DFT results

CuHg₂GaSe₄ [I4̄2m, tetragonal] by r²SCAN+rVV10 (remark: without LO-TO splitting) → maximum zone-center phonon frequency (no LO-TO splitting) 230 cm⁻¹
wurtzite InP [P6₃mc, hexagonal], at T = 600 K by r²SCAN+rVV10 → third- to second-order force ratio F3/F2 in percent at classical thermal displacements 25, 4ph percentage of the scattering rate of heat-carrying modes 43, percentage contribution of tunneling to thermal conductivity 0.00